Simulation summary

[HSE06@PBE] monoclinic ordered Cd₀.₅Zn₀.₅S (space group No. 8), uniaxial strain ε = +1% along [001]: calculated energy band gap = 2.50 eV
[HSE06@PBE] Ba2SnO4 (space group I4/mmm), on the lattice of Ba2PbO4: calculated energy band gap = 3.45 eV